Simulation summary

reduced-density amorphous InGaZnO4 (ρ = 5.53 g cm⁻³), O atom (bonded to 1 In and 3 Zn; 3.85 Å from the defect) at interstitial H (charge +1; as a hydroxyl; nearest metals Ga at 2.4 Å, Ga at 2.5 Å, In at 2.7 Å, Ga at 2.8 Å and In at 3.5 Å)
functional: r2SCAN meta-GGA
remark: not checked against measurements; a learned potential made the glass; without the cell's charged background, about 0.2 eV higher per unit of positive charge; with the core hole its sign may differ
initial-state ΔBE(O 1s) vs. the O mean in the defect-free film: 0.12 eV
ΔE_B(O 1s, initial state) with respect to the same site in the defect-free cell: 0.04 eV

amorphous In-Ga mixed oxide with a molar In-to-Ga ratio of 3:1, O atom (bonded to 3 In; 3.14 Å from the defect) at an O vacancy holding two H (charge +2; as one H on metal and a hydroxyl; the missing O was bonded to 1 In and 2 Ga; nearest metals Ga at 1.7 Å, Ga at 2.2 Å, In at 2.4 Å, In at 3.2 Å and Ga at 3.4 Å)
functional: r2SCAN meta-GGA
remark: not checked against measurements; a learned potential made the glass; includes a lasting rearrangement of the glass; without the cell's charged background, about 0.2 eV higher per unit of positive charge; with the core hole its sign may differ
initial-state ΔBE(O 1s) vs. the O mean in the defect-free film: -0.33 eV
ΔE_B(O 1s, initial state) with respect to the same site in the defect-free cell: 0.16 eV